BLYP predicts that Re3B (space group Cmcm) (-0.5% uniaxial strain along [100]) has a density of states within about 0.2 eV of the Fermi level of 0.546 states/eV per atom.

r2SCAN predicts that ZrGeSi2O8 (space group Imm2) has a volume of 9 Å³ per atom.